Computed values

[r²SCAN+rVV10] (001)-oriented SrRuO3/P4mm-PbTiO3/SrRuO3 heterostructure with RuO2-terminated electrodes under short-circuit boundary conditions, 17 cation planes thick, ending in PbO, cubic perovskite SrRuO3 strained to fit the film, abrupt single-domain model, with Sr in place of all the outermost cations at its top interface, polarized away from the top interface, at the interface that the polarization points away from (remark: not checked against measurements): surface density of contacts between the film's Sr and the electrode's Ru = 26.6 per nm², shortest contact distance between film Sr and electrode Ru atoms = 3.47 Å, interatomic distance averaged over Sr(film)···Ru(electrode) contacts = 3.47 Å, surface density of atomic contacts between the film's strontium and the electrode's strontium = 6.6 per nm², minimum separation between Sr atoms of the film and Sr atoms of the electrode = 4.15 Å, average length of contacts between film Sr and electrode Sr atoms = 4.15 Å